Crystal  Case  Method  Remark  Result
adsorbed Si3H8 on Si-terminated TaSi2(10-12) carrying 15.7 pre-adsorbed F per nm²  slab area 1.53 × 10⁻¹⁴ cm² per cell  rev-vdW-DF2  the surface itself rearranges; the layer rearranges into a lower form than its reference; an adsorbed state may be short-lived; it may split as it lands; the layer has a lower arrangement that the search missed; the search may have missed a lower arrangement of the layer; may include a further rebuilding of the surface  longest Si-H bond length in the adsorbate 1.55 Å; internal Si-Si bond length of the adsorbate 2.35 Å
Si2H6 adsorbate on a tetragonal WSi2(112) slab with Si termination and a pre-existing F adlayer of 16.9 atoms nm⁻²  slab area 1.24 × 10⁻¹⁴ cm² per cell  rev-vdW-DF2  the surface itself rearranges; the layer rearranges into a lower form than its reference; the layer has a lower arrangement that the search missed; may include a further rebuilding of the surface  longest Si-H bond length in the adsorbate 1.50 Å; internal Si-Si bond length of the adsorbate 2.35 Å
SiH3N(CH3)2 adsorbed on Co/Si-terminated CoSi(100) precovered with 1.9 (Cp) per nm²  1.56 nm² cell  rev-vdW-DF2  it may split as it lands  longest Si-H bond length in the adsorbate 1.81 Å